Computed values

We ran hybrid DFT (HSE06) on Cu8 Pd1 (100) [I4/mmm] (3.8 Å thick) (remark: doubtful: it includes the strain energy of another functional's geometry) and found that its surface energy γ is 1.5 J/m².
We ran DFT (PBEsol) on Rh3 V2 (110) [Immm] (6.5 Å thick) and found that its surface energy γ is 2.5 J/m².
When Mo3 Ta3 W2 (010) [Immm] (9.0 Å thick) is calculated with r2SCAN+SOC (remark: doubtful: it includes the strain energy of another functional's geometry), the surface energy γ is 3.1 J/m².
We ran HISS on Co4 Ga3 Mg1 (112̄0) [R3̄m] (6.1 Å thick) (remark: doubtful: it includes the strain energy of another functional's geometry) and found that its surface energy γ is -0.2 J/m².
We ran vdW-DF2 on Be1 Hg1 S4 Zn2 (112̄0) [R3m] (5.6 Å thick) (remark: doubtful: it includes the strain energy of another functional's geometry) and found that its surface energy γ is 0.3 J/m².
We ran hybrid DFT (HSE06) on Al4 Mo1 (100) [I4/m] (13.1 Å thick) (remark: doubtful: it includes the strain energy of another functional's geometry) and found that its surface energy γ is 1.9 J/m².
When the (10-10) surface of Cs2SrMnBr6 [P-3m1] (20.0 Å film) is calculated with DFT (r2SCAN), the surface energy γ is 0.1 J/m².
When P2 Y1 Zr1 (101̄0) [R3̄m] (7.7 Å thick) is calculated with rMS-RPBEl (remark: doubtful: it includes the strain energy of another functional's geometry), the surface energy γ is 1.8 J/m².
When Mo4 Nb5 (110) [I4/mmm] (20.4 Å thick) is calculated with DFT (PBEsol), the surface energy γ is 2.7 J/m².
When Au1 Bi2 Mg6 (101̄0) [P6̄2m] (19.8 Å thick) is calculated with SCAN+rVV10 (remark: doubtful: it includes the strain energy of another functional's geometry), the surface energy γ is 0.6 J/m².
When Mo6 Nb1 (101̄0) [R3̄] (10.2 Å thick) is calculated with HSE12s (remark: doubtful: it includes the strain energy of another functional's geometry), the surface energy γ is 3.4 J/m².
We ran DFT (r2SCAN) on As2 In3 P1 (101̄0) [P3̄m1] (13.7 Å thick) and found that its surface energy γ is 0.7 J/m².